| Formula | Space group | System | Functional | Remark | Result |
|---|---|---|---|---|---|
| Sr8MgIn2 | #71 | (010) surface plane, d_slab = 9.6 Å | hybrid DFT (HSE06) | - | DOS near EF (about ±0.2 eV) 0.605 states/eV per atom |
| LaCoAs2 | #129 | neutral Co vacancy, supercell of 32 atoms | DFT (r2SCAN) | doubtful | mean outward relaxation of the nearest neighbours around the defect -0.074 Å; maximum host-atom displacement Δr_max 0.093 Å |
| FeTlO3 | #148 | - | HSE12 | not the ground state | magnetic moment 0.61 μB per atom |
| PtAu8 | #139 | (001) surface plane, d_slab = 6.1 Å | DFT (PBEsol) | doubtful | DOS near EF (about ±0.2 eV) 0.303 states/eV per atom |
| ordered Hf0.5Zr0.5SSe | #11 | nanosheet, 4-layer stack | HISS | - | E_vac − E_VBM 6.80 eV |
| Pd4AuSnAs2 | Immm | - | hybrid DFT (HSE06) | - | DOS near EF (about ±0.4 eV) 0.321 states/eV per atom |
| Hf5TiN6 | #187 | vanadium substituting for Ti, sublattice concentration 1/4 | hybrid DFT (HSE06) | - | ΔE_sub 1.82 eV |
| BaMgLa2O5 | #71 | K substituting for Ba, sublattice concentration 1/5 | hybrid DFT (HSE06) | doubtful: the run may have ended in a false, metastable or unconverged electronic or spin state | ΔE_sub 4.62 eV |
| TiMoSe4 | #8 | nanosheet, 3-layer stack | DFT-LDA | - | cleavage energy 0.32 J m-2 |
| Mo3Ni | #223 | neutral Ni vacancy, supercell of 32 atoms | hybrid DFT (HSE06) | - | DOS near EF (about ±0.4 eV) 0.783 states/eV per atom |
| CrPd6Zn | #47 | - | DFT (PBEsol) | - | a-axis lattice constant 3.849 Å; b-axis lattice constant 3.850 Å; lattice constant c 7.649 Å |
| MnFeCo2Ni4 | P4/mmm | Pt substituting for Co (next to 4 Mn and 8 Ni), 1 in 8 | MS0 | doubtful: it includes the strain energy of another functional's geometry | ΔE_sub -0.70 eV |
| IrZn2Ge | P63/mmc | - | WC | - | DOS near EF (about ±0.2 eV) 0.200 states/eV per atom |
| Ta2W3Mo4 | #164 | - | EAM (force field) | - | arithmetic mean of the Voigt and Reuss shear moduli 117.5 GPa; E_VRH 306.3 GPa; second-order elastic constant C11 417.6 GPa; second-order elastic constant C12 180.9 GPa; second-order elastic constant C13 178.3 GPa; second-order elastic constant C33 420.1 GPa |
| KLiZnTe2 | #119 | (100) surface plane, d_slab = 17.3 Å | vdW-DF3-opt2 | - | electron affinity 3.42 eV |
| ordered Mg0.5Cd0.5S0.75Te0.25 | #156 | (11-20) surface plane, d_slab = 8.4 Å | DFT-LDA | doubtful: it includes the strain energy of another functional's geometry | surface energy 0.46 J m-2 |
| ordered Mg0.25Cd0.25Hg0.5Te0.375Se0.625 | #107 | - | LAK | - | DOS near EF (about ±0.4 eV) 0.357 states/eV per atom |
| HgTlCl | #129 | (100) surface plane, d_slab = 4.4 Å | HSE12 | - | computed Eg^dir 3.563 eV |
| K2NaTiOF5 | #107 | neutral K vacancy, 30 atoms per supercell, pure elements as reference | DFT (r2SCAN) | - | formation energy 5.82 eV |
| BaRuIrAs2 | - | (100) slab, ~8 Å thick | HSEsol | - | DOS near EF (about ±0.2 eV) 0.374 states/eV per atom |
| Hf3Sn2S7Se3 | #156 | Bi substituting for Se (site 1 of 3), sublattice concentration 1/9 | r²SCAN+D3(BJ) | - | a-axis lattice constant 3.687 Å; lattice constant c 30.69 Å; average distance from the impurity site to the 3 nearest atoms 2.790 Å; per-atom volume change ΔV/V0 2.100 % |
| SrAu2Ga | #194 | Ag substituting for Au, sublattice concentration 1/16 | mBEEF | - | DOS near EF (about ±0.4 eV) 0.434 states/eV per atom |
| ordered Cs0.6Li0.4Br | #44 | - | DFT (r2SCAN) | - | a-axis lattice constant 4.397 Å; b-axis lattice constant 25.32 Å; lattice constant c 6.160 Å |
| Co3Si | #140 | Ge substituting for Si, sublattice concentration 1/8 | DFT (PBEsol) | - | ΔE_sub 1.05 eV |
| IrCu2Al4 | #65 | neutral Cu-on-Al antisite defect (12-fold site), supercell of 28 atoms | HSEsol | - | DOS near EF (about ±0.4 eV) 0.202 states/eV per atom |
| ordered Ti2Ge0.5Si0.5 | #124 | (101) surface plane, d_slab = 3.9 Å | hybrid DFT (HSE06) | - | DOS near EF (about ±0.2 eV) 0.589 states/eV per atom |
| Ta3V3Rh2 | #155 | (10-10) surface plane, d_slab = 6.0 Å | hybrid DFT (HSE06) | - | computed VBM–CBM gap 0.00 eV |
| Zr3AgZn2 | #123 | Hf substituting for Zr (13-fold site), sublattice concentration 1/12 | optB86b-vdW | doubtful: it includes the strain energy of another functional's geometry | ΔE_sub 0.16 eV |
| Mg5Zn4 | #139 | - | DFT (r2SCAN) | - | a-axis lattice constant 8.737 Å; lattice constant c 4.233 Å; ρ 3.937 g/cm^3; average nearest-neighbour interatomic distance 2.798 Å; shortest nearest-neighbor distance 2.685 Å |
| ordered PbS0.2Te0.8 | #166 | - | DFT (PBEsol) | - | computed VBM–CBM gap 0.49 eV |
| Br4ICl3 | Imm2 | - | HSE06+D3(BJ) | - | computed VBM–CBM gap 2.36 eV |
| La2W2O9 | P-1 | P substituting for O (site 7 of 9), 1 in 18 | DFT (r2SCAN) | - | ΔE_sub 6.42 eV |